| formula | space group | system | method | remark | result |
|---|---|---|---|---|---|
| NiAl2 | P-3m1 | - | DFT (PBEsol) | doubtful | mean Fermi velocity ⟨v_F⟩ 5.806 10⁵ m/s |
| L12-ordered Au3Cu | - | +0.5% isotropic strain within the (001) plane | PBEsol+D3(BJ) | - | mean Fermi velocity ⟨v_F⟩ 9.036 10⁵ m/s; E_strained − E_unstrained 0.211 meV atom⁻¹; mean biaxial stress (tension positive) 0.568 GPa |
| gallium-I | - | - | WC | doubtful | mean Fermi velocity ⟨v_F⟩ 7.304 10⁵ m/s |
| alpha-cobalt | P63/mmc | ε_biax = +2.4% in the (0001) plane, all other strains zero | DFT (PBEsol) | doubtful | mean Fermi velocity ⟨v_F⟩ 3.355 10⁵ m/s; E_strained − E_unstrained 19.75 meV atom⁻¹ |